DFT results

formula & symmetry & system & theory & result \\
\hline
cubic Ir₇Ga & Fm3̄m & - & MS-B86bl & DOS near EF (about ±0.2 eV) 0.917 states/eV per atom \\
Ni3Si & Pm-3m & - & AM05 & DOS near EF (about ±0.2 eV) 0.557 states/eV per atom; average Fermi velocity 1.497 10⁵ m/s \\
orthorhombic MnGa & Cmcm & - & r2SCAN+rVV10 & DOS near EF (about ±0.2 eV) 0.532 states/eV per atom; average Fermi velocity 5.200 10⁵ m/s; near-EF spin polarization -45.96 %; maximum local spin moment 3.514 μB \\
ZrAu5Sb & P4/mmm & on the lattice of ZrPt5Sb & AM05 & DOS near EF (about ±0.2 eV) 0.459 states/eV per atom \\
tetragonal VNi₂Zn & P4/mmm & at the lattice parameters of VRu₂Zn & SCAN+rVV10 & DOS near EF (about ±0.2 eV) 0.731 states/eV per atom; average Fermi velocity 2.691 10⁵ m/s; near-EF spin polarization -1.79 %; maximum local spin moment 1.368 μB \\
tetragonal Ag₂Zn & I4/mmm & - & HSE06 & DOS near EF (about ±0.2 eV) 0.243 states/eV per atom; average Fermi velocity 13.34 10⁵ m/s \\
ScRh2Ni & P4/mmm & - & LDA & DOS near EF (about ±0.2 eV) 1.040 states/eV per atom; average Fermi velocity 3.486 10⁵ m/s \\
tetragonal Al₄ZnGa & P4/mmm & at the lattice parameters of Mg₄ZnGa & TM & DOS near EF (about ±0.2 eV) 0.463 states/eV per atom \\